Calculated properties

Crystal & Symmetry & System & Method & Remark & Result \\
\hline
Al3As2Sb & Cm & +1% biaxial strain in the (001) plane & LDA & - & strain energy 1.788 meV atom⁻¹; average in-plane stress (σxx + σyy)/2 (tensile > 0) 1.148 GPa \\
GeSiO4 & No. 82 & -3% strain along [100], no Poisson relaxation & rigid-ion Morse (force field) & doubtful & strain energy 8.026 meV atom⁻¹; σ (uniaxial, tension positive) -3.498 GPa \\
GaIn3N3As & No. 6 & -1.2% strain applied along the [100] axis & GFN1-xTB (tight binding) & - & strain energy 0.738 meV atom⁻¹; σ (uniaxial, tension positive) -1.171 GPa \\
LiIrAu & Imma & -3.6% uniaxial strain along [100] & GGA-PBEsol & doubtful & strain energy 20.21 meV atom⁻¹ \\
ZnHgI4 & P-4m2 & +1.2% biaxial strain in the (001) plane & PBE+D3(BJ) & - & strain energy 0.992 meV atom⁻¹; average in-plane stress (σxx + σyy)/2 (tensile > 0) 0.328 GPa \\
SrBa3O4 & No. 221 & +4.5% strain along [001], no Poisson relaxation & rigid-ion Morse (force field) & - & strain energy 14.81 meV atom⁻¹; σ (uniaxial, tension positive) 4.801 GPa \\
InCu2ScO4 & No. 10 & (001) plane strained biaxially by +1% & SevenNet-0 (machine-learned potential) & - & strain energy 1.613 meV atom⁻¹; average in-plane stress (σxx + σyy)/2 (tensile > 0) 1.873 GPa \\
MgZnO2 & R3m & -2.25% biaxial strain in the (10-10) plane, other dimensions held & GGA-PBEsol & - & strain energy 12.27 meV atom⁻¹; average in-plane stress (σxx + σyy)/2 (tensile > 0) -7.384 GPa \\